First-principles data

compound & space group & system & functional & remark & result \\
\hline
GeNi3PtSi3 & R3 & - & LDA & - & density of states within about 0.4 eV of the Fermi energy 0.402 states/eV per atom \\
AsIn4N3(11-20) slab & P3m1 & 3.7 Å thick layer & N12 & doubtful: it includes the strain energy of another functional's geometry & surface energy per unit area 0.5 J m⁻² \\
AgCuInMg(110) slab & F-43m & 9.2 Å thick layer & r²SCAN & doubtful & density of states within about 0.2 eV of the Fermi energy 0.268 states/eV per atom \\
CuTa & - & thin (101)-oriented layer, slab thickness ca. 10 Å, Miller indices {221} in the underlying cubic lattice, Ag substitution at the outermost Cu positions & HSE & - & density of states within about 0.2 eV of the Fermi energy 0.602 states/eV per atom \\
MoSi4TaTi2 & Pmm2 & Mo_Ti^{0} (next to 4 Mo, 6 Si and 2 Ti), 32-atom supercell & HSE & - & density of states within about 0.4 eV of the Fermi energy 0.337 states/eV per atom \\
CaIrO4(010) slab & P21/c & 10.3 Å thick layer & r²SCAN & - & electron affinity 5.0 eV \\
I6Li2Te & - & Li_Te^{0} in a sheet, 63-atom supercell & LDA & - & net spin magnetisation per cell 3 Bohr magnetons; largest single-site spin moment (m_max) 0.346 Bohr magnetons \\
LaGe & Cmcm & (100) surface, 4.5 Å film & r²SCAN & - & surface energy per unit area 1.2 J m⁻² \\
ordered CdS0.75Te0.25(11-20) slab & R3m & 8.5 Å thick layer & r²SCAN & - & electron affinity 4.1 eV \\
CoPt2Rh6 & - & thin (100)-oriented layer, slab thickness of about 11 Å, indexed in the ordered cell, Rh atoms nearest the surface replaced with Ir & GGA-PBEsol & - & average nearest-neighbor distance ⟨dNN⟩ 2.585 angstrom; separation of the outermost nuclei along the surface normal 9.785 angstrom; nearest-neighbor distance between a substituted site and the rest of the film 2.492 angstrom \\
BiCa(10-10) slab & P63/mmc & 12.6 Å thick layer & r2SCAN+SOC & - & calculated band gap Eg 0.0 eV \\
Sr2ScRuO6 & C2/m & neutral Sc-on-Sr antisite, 30-atom cell & GGA-PBEsol & not the ground state & density of states within about 0.4 eV of the Fermi energy 0.253 states/eV per atom; spin polarization P close to the Fermi level -58.66 %; net spin magnetisation per cell 8 Bohr magnetons; largest single-site spin moment (m_max) 1.466 Bohr magnetons \\
AgCuIn2Ni2(11-20) slab & P3m1 & 4.3 Å thick layer & TM & - & WF 4.2 eV \\
YHfPt4Ga2 & P-6m2 & (11-20) surface, 6.4 Å film & GGA-PBEsol & - & WF 4.2 eV \\
AgHf2Zn2 & P4/mbm & - & r²SCAN & - & density of states within about 0.2 eV of the Fermi energy 0.572 states/eV per atom \\
BaInVF6 & P3m1 & neutral Ba interstitial, 27-atom cell & GGA-PBEsol & - & net spin magnetisation per cell 8 Bohr magnetons; largest single-site spin moment (m_max) 2.011 Bohr magnetons \\
Mg5PdRh4(110) slab & P4/mmm & 8.8 Å thick layer & GGA-PBEsol & - & WF 4.3 eV \\
ordered RbLiSe0.5Te0.5 & P4mm & - & r²SCAN & - & Voigt–Reuss–Hill shear modulus 11.87 GPa; VRH Young's modulus 30.09 GPa; single-crystal elastic constant C11 41.70 GPa; single-crystal elastic constant C12 9.93 GPa; single-crystal elastic constant C13 14.39 GPa; single-crystal elastic constant C33 33.81 GPa \\
ullmannite-type IrSbSe & - & - & GGA-PBEsol & - & cell volume per atom 20 A^3/atom \\
GeS4Sc5(100) slab & I4/m & 8.2 Å thick layer & r²SCAN & - & average nearest-neighbor distance ⟨dNN⟩ 2.518 angstrom; slab thickness between the outermost nuclei 7.613 angstrom; minimum atomic pair distance r_min 2.431 angstrom \\
Fe5Mn2Ni7 & P4/mmm & Ag_Ni (site 2 of 4), with 14.3% silver & GGA-PBEsol & doubtful & net spin magnetisation per cell 19.29 Bohr magnetons \\
Ag4CuS2 & R-3m & - & r²SCAN & - & calculated band gap Eg 0.0 eV \\
FeIr5(010) slab & Cm & 4.1 Å thick layer & GGA-PBEsol & - & surface energy per unit area 3.2 J m⁻² \\
IrSr2Zn(11-20) slab & R3m & 10.8 Å thick layer & r2SCAN+SOC & - & density of states within about 0.2 eV of the Fermi energy 0.631 states/eV per atom \\
AlOSr3 & Pm-3m & - & LDA & - & cell volume per atom 26 A^3/atom \\
HfN3Y2 & P-3m1 & Zr_Hf, substituted fraction x = 1/4 & r2SCAN+SOC & - & density of states within about 0.4 eV of the Fermi energy 0.183 states/eV per atom \\
O3TiZn(001) slab & P-1 & 10.0 Å thick layer & LDA & - & E_vac − E_VBM 7.7 eV \\
Ba2BiNbO6 & C2/m & (010) surface, 9.0 Å film & GGA-PBEsol & - & surface energy per unit area 0.8 J m⁻² \\
Ti2MoAl & P4/mmm & (110) surface, 11.4 Å film & HSE & doubtful: it includes the strain energy of another functional's geometry & surface energy per unit area 2.4 J m⁻² \\
ordered Cd0.25Mg0.125Zn0.625Te & Cm & - & GGA-PBEsol & - & electron effective mass m* 0.08 m_0 \\
SZr2 & P63/mmc & - & r²SCAN & - & density of states within about 0.4 eV of the Fermi energy 0.474 states/eV per atom \\
Ta2Nb9 & C2/m & (001) surface, 18.6 Å film & PET-OMat-S (machine-learned potential) & - & surface energy per unit area 2.4 J m⁻² \\